First-principles data

Crystal  Space group  Method  Remark  Energy of mixing from In2Ga4PAs5 and In2Ga4PSb5 in the Pm structure [meV/atom]
In2Ga4PSb3As2  Pm  RPBE  doubtful: it includes the strain energy of another functional's geometry  24.97